Calculated properties

Ni2Al3 thermal ALD with alternating Ni(PF3)4 and Al(CH3)3 pulses, Ni(PF3)4 first, on Al-terminated Ni2Al3(10-11), doses: 10 Pa for 2 s then 100 Pa for 10 s, with 5 s purges by a mean-field microkinetic model on rev-vdW-DF2 (worse than guessing on published processes) (remark: this model missed its lab check; saturation is unsure, as dense layers rebuild the surface; the cycles deposit an excess of the co-reactant's metal, with solid C favoured; the co-reactant alone keeps depositing its own metal; not yet steady) -> net Al growth per cycle (400 °C) 2.9 atoms/nm², net Ni growth per cycle (400 °C) 0.00 atoms/nm²